Calculated properties

H3PO4-induced splitting of the Si–N bond in a water-solvated silicon nitride cluster (SiF3-N(SiH3)2), 6 additional explicit water molecules, 1 M etchant, associative mechanism by r2SCAN-D4/SMD//B3LYP-D4 (remark: this method missed its lab check) => Gibbs free energy of the product complex relative to the separated reactants at 25 °C -17.4 kJ/mol
Si-N bond breaking by H2PO4⁻(aq) in SiCN modeled as a Si(CH3)(NH2)2-NHSiH3 cluster, 3 additional explicit water molecules, 1 M etchant, associative mechanism by LC-ωPBE-D3(BJ)/SMD//B3LYP-D4 (remark: this method missed its lab check) => Gibbs free energy of the product complex relative to the separated reactants at 25 °C -63.6 kJ/mol
the aqueous cleavage of the B-O bond of BF2-OSi(OH)3 (a cluster model of borosilicate glass) by H3PO4 with H3O⁺, 3 further explicit waters, etchant at 1 mol/L, its parts already together, associative path by ωB97M-V/C-PCM//B3LYP-D4 (remark: this method missed its lab check) => Gibbs free energy of the product complex relative to the separated reactants at 25 °C 6.7 kJ/mol
the aqueous oxidation of the Si-As bond of SiH2(OH)-AsH2 (a cluster model of arsenic-doped silicon) by H2O2 with F⁻, 3 further explicit waters, etchant at 1 mol/L, its parts already together, multistep oxidation by ωB97M-V/SMD//B3LYP-D4 (remark: this method missed its lab check) => Gibbs free energy of the product complex relative to the separated reactants at 25 °C -375.3 kJ/mol
Ge–O bond cleavage by HF in the germanium silicate cluster model GeF3-OSi(OH)3 in aqueous solution, 3 additional explicit water molecules, 1 M etchant, associative mechanism by ωB97M-V/SMD//B3LYP-D4 (remark: this method missed its lab check) => Gibbs free energy of the product complex relative to the separated reactants at 25 °C -51.2 kJ/mol
W-O bond breaking by OH⁻(aq) in WO3 modeled as a WO2(OH)-OWO2OH cluster, 1 M etchant, +2 explicit H2O, hydrolytic cleavage by PBE0-D3(BJ)/SMD//B3LYP-D4 (remark: this method missed its lab check; includes the metal's uptake of water; the metal may hold too few waters; forms with a further bridge, which can be much lower, were left out) => Gibbs free energy of the product complex relative to the separated reactants at 25 °C -93.0 kJ/mol
the aqueous cleavage of the Si-O bond of SiF3-OSi(OH)3 (a cluster model of SiO2) by HF2⁻, 4 further explicit waters, etchant at 1 mol/L, associative path by PBE0-D3(BJ)/SMD//B3LYP-D4 (remark: this method missed its lab check) => Gibbs free energy of the product complex relative to the separated reactants at 25 °C -43.8 kJ/mol
the aqueous cleavage of the Si-O bond of SiF3-OSiH3 (a cluster model of SiO2) by F⁻, 2 further explicit waters, etchant at 1 mol/L, associative path by PBE0-D3(BJ)/SMD//B3LYP-D4 (remark: this method missed its lab check) => Gibbs free energy of the product complex relative to the separated reactants at 25 °C -32.1 kJ/mol